Formula  Space group  Case  Method  Electronic DOS in a window of about ±0.4 eV centered on the Fermi energy [states/eV per atom]  Spin polarization near the Fermi level [%]  Shear modulus (VRH average) [GPa]  Hill Young's modulus EH [GPa]  Maximum atom-resolved spin moment [μ_B]  Isotropic Poisson ratio (VRH)
orthorhombic MnFe4Pt3Pd4  Pmmm, #47  in the unit cell of MnFe4Pt3Ni4  GGA-PBEsol  0.970  -6.21  134.6  356.6  2.894  0.325